B2GP-PLYP-D3(BJ)//ωB97X-D3(BJ) gives the electron-induced dipolar dissociation of gaseous AlCl2(NH2) into Cl⁻ and AlCl(NH2)⁺ (remark: not checked against measurements) a thermochemical threshold energy at 0 K of 8.80 eV.
PBE0-D3(BJ) gives the gas-phase reaction ScCl2(SH) → ScCl2 + SH a Sc-S distance to the leaving ligand in the reactant of 2.366 Å, a total Wiberg-Mayer bond order to the leaving ligand of 1.03, a relaxed force constant of the bond that breaks of 184 N/m, a Bader charge on the leaving ligand in the reactant of -0.60 e and an electronic dissociation energy to unrelaxed fragments of 385 kJ/mol.